gallium(III) nitride, Ga-vacancy-assisted migration of Ga-site Al, path: the lowest for long-range travel within one plane, charge -3 by HSE06 (remark: a rival form or path lies close; not checked against measurements) => migration volume (positive if pressure raises the barrier) -3.4 Å³, slope of the migration barrier with tensile biaxial strain in the (001) plane 79 meV/%, slope of the migration barrier with tensile strain under uniaxial stress along [100] (minimum over orientations) -24 meV/%, slope of the migration barrier with tensile strain under uniaxial stress along [100] (maximum over orientations) 130 meV/%
wurtzite AlN (P63mc), As migration by the interstitial mechanism, path: the lowest for long-range travel, charge -1 by r2SCAN (remark: a rival form or path lies close; not checked against measurements) => migration volume (positive if pressure raises the barrier) 0.9 Å³, slope of the migration barrier with tensile biaxial strain in the (001) plane -75 meV/%, slope of the migration barrier with tensile strain under uniaxial stress along [100] (minimum over orientations) -79 meV/%, slope of the migration barrier with tensile strain under uniaxial stress along [100] (maximum over orientations) 78 meV/%
indium(III) phosphide, Mg hopping between interstitial positions, path: the lowest for long-range travel, charge +2 by HSE06 (remark: the same calculation in r2SCAN missed its lab check) => migration volume (positive if pressure raises the barrier) 1.9 Å³, slope of the migration barrier with tensile biaxial strain in the (001) plane -7 meV/%, slope of the migration barrier with tensile strain under uniaxial stress along [110] (minimum over orientations) -15 meV/%, slope of the migration barrier with tensile strain under uniaxial stress along [110] (maximum over orientations) 7 meV/%
alpha-Al2O3 (R-3c), Ag migration by the interstitial mechanism, path: the lowest for long-range travel, charge +2 by PBEsol (remark: a rival form or path lies close; not checked against measurements) => migration volume (positive if pressure raises the barrier) 4.9 Å³
monoclinic ZrO2 (P21/c), W migration by the interstitial mechanism, path: the lowest for long-range travel along one line, charge +2 by PBEsol (remark: a rival form or path lies close; not checked against measurements) => migration volume (positive if pressure raises the barrier) 4.3 Å³, slope of the migration barrier with tensile biaxial strain in the (001) plane -194 meV/%, slope of the migration barrier with tensile strain under uniaxial stress along [100] -19 meV/%
hexagonal close-packed titanium, Ti-vacancy-assisted migration of Ti-site Zn, path: the lowest for long-range travel within one plane by RPBE (remark: a rival form or path lies close; the same calculation in PBEsol missed its lab check) => migration volume (positive if pressure raises the barrier) 2.3 Å³, slope of the migration barrier with tensile biaxial strain in the (001) plane -61 meV/%, slope of the migration barrier with tensile strain under uniaxial stress along [100] (minimum over orientations) -54 meV/%, slope of the migration barrier with tensile strain under uniaxial stress along [100] (maximum over orientations) 51 meV/%
4H-SiC (P63mc), N migration by the interstitial mechanism, path: the lowest for long-range travel within one plane, charge 0 by HSE06 (remark: a rival form or path lies close; not checked against measurements) => migration volume (positive if pressure raises the barrier) -1.2 Å³
titanium mononitride, Ti-vacancy-assisted migration of Ti-site Zn, path: the lowest for long-range travel by PBEsol (remark: a rival form or path lies close; not checked against measurements) => migration volume (positive if pressure raises the barrier) 6.5 Å³, slope of the migration barrier with tensile biaxial strain in the (001) plane (minimum over orientations) -240 meV/%, slope of the migration barrier with tensile biaxial strain in the (001) plane (maximum over orientations) -172 meV/%, slope of the migration barrier with tensile strain under uniaxial stress along [100] (minimum over orientations) -100 meV/%, slope of the migration barrier with tensile strain under uniaxial stress along [100] (maximum over orientations) -43 meV/%
hafnium dioxide (No. 29), Au hopping between interstitial positions, path: the lowest for long-range travel along one line, charge +3 by HSE06 (remark: a rival form or path lies close; not checked against measurements) => migration volume (positive if pressure raises the barrier) 0.3 Å³, slope of the migration barrier with tensile biaxial strain in the (001) plane 87 meV/%, slope of the migration barrier with tensile strain under uniaxial stress along [100] 61 meV/%
elemental silicon, Al hopping between interstitial positions, path: the lowest for long-range travel, charge +1 by r2SCAN (remark: a rival form or path lies close; this method missed its lab check) => migration volume (positive if pressure raises the barrier) 1.9 Å³, slope of the migration barrier with tensile biaxial strain in the (001) plane (minimum over orientations) -17 meV/%, slope of the migration barrier with tensile biaxial strain in the (001) plane (maximum over orientations) -13 meV/%, slope of the migration barrier with tensile strain under uniaxial stress along [110] (minimum over orientations) -51 meV/%, slope of the migration barrier with tensile strain under uniaxial stress along [110] (maximum over orientations) 35 meV/%
molybdenum, Mo-vacancy-assisted migration of Mo-site Sn, path: the lowest for long-range travel by RPBE (remark: the same calculation in PBEsol missed its lab check) => migration volume (positive if pressure raises the barrier) 0.5 Å³, slope of the migration barrier with tensile biaxial strain in the (110) plane (minimum over orientations) -51 meV/%, slope of the migration barrier with tensile biaxial strain in the (110) plane (maximum over orientations) 52 meV/%, slope of the migration barrier with tensile strain under uniaxial stress along [100] (minimum over orientations) -10 meV/%, slope of the migration barrier with tensile strain under uniaxial stress along [100] (maximum over orientations) 8 meV/%
Al (Fm-3m), Ge migration by the vacancy mechanism, path: the lowest for long-range travel, on Al's site, paired with a vacancy of Al by r2SCAN (remark: the same calculation in PBEsol missed its lab check) => migration volume (positive if pressure raises the barrier) 3.9 Å³, slope of the migration barrier with tensile biaxial strain in the (111) plane (minimum over orientations) -31 meV/%, slope of the migration barrier with tensile biaxial strain in the (111) plane (maximum over orientations) -17 meV/%, slope of the migration barrier with tensile strain under uniaxial stress along [100] (minimum over orientations) -46 meV/%, slope of the migration barrier with tensile strain under uniaxial stress along [100] (maximum over orientations) 11 meV/%
HfZrO4 (Pc), Mg migration by the interstitial mechanism, an ordered alloy, path: the lowest for long-range travel along one line, charge +2 by PBEsol (remark: a rival form or path lies close; not checked against measurements) => migration volume (positive if pressure raises the barrier) -1.1 Å³, slope of the migration barrier with tensile biaxial strain in the (001) plane 15 meV/%, slope of the migration barrier with tensile strain under uniaxial stress along [100] -18 meV/%
hcp Ru (P63/mmc), Si migration by the vacancy mechanism, path: the lowest for long-range travel, on Ru's site, paired with a vacancy of Ru by r2SCAN (remark: a rival form or path lies close; the same calculation in PBEsol missed its lab check) => migration volume (positive if pressure raises the barrier) 2.1 Å³, slope of the migration barrier with tensile biaxial strain in the (001) plane -89 meV/%, slope of the migration barrier with tensile strain under uniaxial stress along [100] (minimum over orientations) -74 meV/%, slope of the migration barrier with tensile strain under uniaxial stress along [100] (maximum over orientations) 49 meV/%
C54 titanium disilicide (No. 70), Ti-vacancy-assisted migration of Ti-site Mn, path: the lowest for long-range travel along one line by PBEsol (remark: a rival form or path lies close; not checked against measurements) => migration volume (positive if pressure raises the barrier) 8.7 Å³, slope of the migration barrier with tensile biaxial strain in the (001) plane -132 meV/%, slope of the migration barrier with tensile strain under uniaxial stress along [100] -63 meV/%
CuAu-I ordered In0.5Ga0.5As, P hopping between interstitial positions, an ordered alloy, path: the lowest for long-range travel within one plane, charge +1 by PBEsol (remark: a rival form or path lies close; not checked against measurements) => migration volume (positive if pressure raises the barrier) -2.8 Å³, slope of the migration barrier with tensile biaxial strain in the (001) plane 78 meV/%, slope of the migration barrier with tensile strain under uniaxial stress along [100] of the tetragonal cell (minimum over orientations) 18 meV/%, slope of the migration barrier with tensile strain under uniaxial stress along [100] of the tetragonal cell (maximum over orientations) 53 meV/%